DD-RSH-CAM predicts that CNS2F5 [P-1] has a calculated band gap of 7.0 eV.

HSE06 predicts that Ba₂ZnF₆ [I4/mmm] has a calculated band gap of 7.3 eV.